{"formula": "VCrCl6", "case": "freestanding sheet, +1% uniaxial strain in its plane, at right angles to a shortest lattice vector, other dimensions held", "xc": "hybrid DFT (HSE06)", "largest spin moment on one atom [μB]": 2.953}
{"formula": "Ba2CoSi2O7", "sg": "P-421m", "case": "+3% shear strain between [110] and [001]", "xc": "DFT (PBEsol)", "largest spin moment on one atom [μB]": 2.541, "energy relative to the unstrained cell [meV/atom]": 1.786, "shear stress [GPa]": 1.256}